Calculated properties

Compound & Symmetry & System & Theory & Result \\
\hline
GaAlP2 & P2/m & - & DFT-HSE06 & lattice constant a 6.679 Å; lattice constant b 3.858 Å; lattice constant c 6.843 Å; density 3.159 g/cm³; mean distance to the nearest neighbour 2.297 Å; β of the conventional cell 109.0 ° \\
WMo3S4Te4 & Cm & As substituting for Te (site 4 of 4), 1 in 16 & r²SCAN+D3(BJ) & lattice constant a 27.13 Å; lattice constant b 3.352 Å; lattice constant c 5.786 Å; mean distance from the doped site to its 3 nearest neighbours 2.544 Å; change in volume per atom -1.278 % \\
SrPdSb & P63/mmc & - & DFT-r2SCAN & lattice constant a 4.538 Å; lattice constant c 9.206 Å \\
intermetallic ZrTiCu & P4/nmm, no. 129 & point defect Hf$_{Ti}$, substitution level 1/8 & DFT-r2SCAN & lattice constant a 3.094 Å; lattice constant c 10.89 Å; mean distance from the doped site to its 8 nearest neighbours 2.818 Å; change in volume per atom 1.345 % \\
intermetallic ZrCu$_{2}$Ga & Fm$\bar{3}$m, no. 225 & point defect Si$_{Ga}$, substitution level 1/8 & DFT-r2SCAN & lattice constant a 6.172 Å; mean distance from the doped site to its 8 nearest neighbours 2.642 Å; change in volume per atom -0.436 % \\
Br$_{2}$I$_{4}$PtRb$_{2}$ & I4/mmm, no. 139 & - & DFT-r2SCAN & lattice constant a 7.938 Å; lattice constant c 10.94 Å \\
nickel gallium sulfide Ni$_{2}$GaS$_{3}$ & Cc, no. 9 & - & DFT-r2SCAN & lattice constant a 6.336 Å; lattice constant b 10.89 Å; lattice constant c 6.267 Å \\
intermetallic Co$_{4}$PtNiAl$_{2}$ & C2/m, no. 12 & - & DFT-PBEsol & lattice constant a 8.131 Å; lattice constant b 3.585 Å; lattice constant c 7.108 Å \\
titanium niobium nickel silicide TiNbNi$_{2}$Si$_{4}$ & P4mm, no. 99 & - & DFT-PBEsol & lattice constant a 3.551 Å; lattice constant c 8.429 Å \\
C15 ScIr2 & Fd-3m & Y substituting for Sc, 1 in 8 & DFT-r2SCAN & lattice constant a 7.396 Å; mean distance from the doped site to its 16 nearest neighbours 3.134 Å; change in volume per atom 0.960 % \\
L12 AgPt$_{3}$ & Pm$\bar{3}$m, no. 221 & point defect Li$_{Pt}$, Li doping level: 8.33% & DFT-r2SCAN & lattice constant a 3.958 Å; mean distance from the doped site to its 12 nearest neighbours 2.782 Å; change in volume per atom -0.717 % \\
TaMoN & P4/nmm & Mn substituting for Mo, 1 in 8 & DFT-PBEsol & lattice constant a 3.052 Å; lattice constant c 7.699 Å; mean distance from the doped site to its nearest neighbour 2.004 Å; change in volume per atom -1.505 % \\
intermetallic Mg$_{5}$Sc$_{4}$ & I4/mmm, no. 139 & - & DFT-r2SCAN & lattice constant a 9.424 Å; lattice constant c 4.767 Å; density 2.364 g/cm³; mean distance to the nearest neighbour 3.122 Å; shortest distance between two atoms 3.107 Å \\
GeSi11 & P31m & Al substituting for Si (site 5 of 5), 1 in 66 & DFT-r2SCAN & lattice constant a 6.663 Å; lattice constant c 6.373 Å; mean distance from the doped site to its 4 nearest neighbours 2.428 Å; change in volume per atom 0.295 % \\
Ag$_{2}$HgS$_{4}$Si & Pmn2$_{1}$, no. 31 & - & DFT-HSE06 & lattice constant a 7.699 Å; lattice constant b 7.075 Å; lattice constant c 6.626 Å; density 5.270 g/cm³; mean distance to the nearest neighbour 2.285 Å; mean distance from Si to its 4 nearest neighbours 2.133 Å \\
calcium aluminum oxide Ca$_{2}$Al$_{2}$O$_{5}$ & Fmmm, no. 69 & point defect Zn$_{Al}$ (4-fold site), substitution level 1/8 & DFT-r2SCAN & lattice constant a 7.413 Å; lattice constant b 7.561 Å; lattice constant c 14.68 Å; mean distance from the doped site to its 4 nearest neighbours 1.964 Å; change in volume per atom 0.503 % \\